Formula & Symmetry & System & Method & Remark & Surface energy γ [J m-2] \\
\hline
orthorhombic La$_2$NiSn$_4$ & Amm2 & (010) slab, slab thickness = 11.3 Å & WC & doubtful: it includes the strain energy of another functional's geometry & 1.2 \\
monoclinic RuCo$_2$Ni$_2$ & C2/m & (100) slab, slab thickness = 3.6 Å & SevenNet-0 (machine-learned potential) & - & 2.1 \\
tetragonal ScW & P4/nmm & (001) slab, slab thickness = 7.5 Å & r2SCAN+SOC & - & 0.8 \\
orthorhombic SrCd$_2$ & Imma & (110) slab, slab thickness = 6.4 Å & r2SCAN & - & 0.8 \\
orthorhombic LaZrCu & Cmcm & (001) slab, slab thickness = 9.9 Å & PBEsol & - & 1.3 \\
WCrB2 & I41md & (110) surface, 5.3 Å film & PET-OMat-S (machine-learned potential) & - & 2.7 \\
tetragonal Hf$_2$AgCu & P4mm & (110) slab, slab thickness = 11.7 Å & PBEsol & - & 1.9 \\
hexagonal IrCu$_3$ & P6$_3$/mmc & (10$\bar{1}$0) slab, slab thickness = 9.0 Å & r2SCAN & - & 1.4 \\
tetragonal Ni$_2$HfGe$_2$ & I4/mmm & (100) slab, slab thickness = 7.6 Å & r2SCAN & - & 2.0 \\
monoclinic Pt$_4$CuGa & C2/m & (110) slab, slab thickness = 10.8 Å & r2SCAN+SOC & - & 1.8 \\
tetragonal IrNi$_4$ & I4/m & (101) slab, slab thickness = 9.0 Å & optPBE-vdW & doubtful: it includes the strain energy of another functional's geometry & 2.4 \\
Rb2GeBr2I2 & I4/mmm & (001) surface, 9.1 Å film & TM & doubtful: it includes the strain energy of another functional's geometry & 0.1 \\
Co3Al & Fm-3m & (110) surface, 7.9 Å film & LDA & doubtful: it includes the strain energy of another functional's geometry & 2.5 \\
monoclinic Pd$_7$InSb$_2$As$_2$ & C2/m & (100) slab, slab thickness = 8.1 Å & SCAN+rVV10 & doubtful: it includes the strain energy of another functional's geometry & 1.2 \\
tetragonal IrCo$_4$ & I4/m & (100) slab, slab thickness = 8.4 Å & PET-OMat-S (machine-learned potential) & - & 2.6 \\
KRhF6 & R-3 & (11-20) surface, 11.2 Å film & SevenNet-l3i5 (machine-learned potential) & - & 0.1 \\
monoclinic Pd$_2$Au$_3$Sn$_2$ & C2/m & (010) slab, slab thickness = 5.2 Å & PET-OMat-S (machine-learned potential) & - & 0.9 \\
tetragonal YNiP$_2$ & I$\bar{4}$m2 & (100) slab, slab thickness = 9.4 Å & HSE06 & doubtful: it includes the strain energy of another functional's geometry & 1.7 \\
GaBi2 & I4/mmm & (110) surface, 13.2 Å film & PBEsol & - & 0.4 \\
monoclinic Pd$_4$AgO$_8$ & C2/m & (110) slab, slab thickness = 15.6 Å & AM05 & doubtful: it includes the strain energy of another functional's geometry & 0.9 \\
monoclinic TiTa$_2$Se$_4$ & C2/m & (110) slab, slab thickness = 13.1 Å & BEEF-vdW & doubtful: it includes the strain energy of another functional's geometry & 0.9 \\
tetragonal Ti$_3$TaRu$_2$ & P4/mmm & (110) slab, slab thickness = 4.3 Å & r2SCAN & - & 2.4 \\
triclinic Cs$_2$Hg$_3$Ge$_2$S$_8$ & P$\bar{1}$ & (001) slab, slab thickness = 8.5 Å & HSEsol & doubtful: it includes the strain energy of another functional's geometry & 0.3 \\
tetragonal YCuBC & P4/nmm & (100) slab, slab thickness = 7.1 Å & HISS & doubtful: it includes the strain energy of another functional's geometry & 2.1 \\